DD-r²SCAN gives a vanadium substitutional on Ti in anatase TiO2 (No. 141) (total magnetic moment 0 μB for q = +1 and 1 μB for q = 0) (remark: the host also self-traps holes; such values missed their lab check) a vertical luminescence energy for valence-band hole capture, initial defect charge 0 of 1.28 eV and a vertical photoionization energy for hole emission from charge state +1 of 3.31 eV. HISS gives an Au substitutional on Ga in zinc-blende GaAs (total magnetic moment 1 μB for q = -1 and 0 μB for q = -2) (remark: such values missed their lab check) a vertical emission energy for radiative electron capture at charge state -1 of 0.73 eV, a vertical defect-to-conduction-band transition energy, initial charge -2 of 1.00 eV, a vertical luminescence energy for valence-band hole capture, initial defect charge -2 of 0.72 eV and a vertical photoionization energy for hole emission from charge state -1 of 0.99 eV. HSE06 hybrid DFT gives a Pd substitutional on Zr in monoclinic ZrO2 (No. 14) (total magnetic moment 1 μB for q = +1 and 0 μB for q = 0) (remark: the same atoms are lower as another defect; such energies were too low in their lab check) a vertical emission energy for radiative electron capture at charge state +1 of 3.60 eV. HISS predicts that an Au substitutional on Si in zinc-blende SiC (total magnetic moment 3 μB for q = 0 and 2 μB for q = -1) (remark: the spin is unsure; such values missed their lab check) has a vertical emission energy for radiative electron capture at charge state 0 of 0.53 eV, a vertical defect-to-conduction-band transition energy, initial charge -1 of 1.07 eV, a vertical luminescence energy for valence-band hole capture, initial defect charge -1 of 1.68 eV and a vertical photoionization energy for hole emission from charge state 0 of 2.22 eV.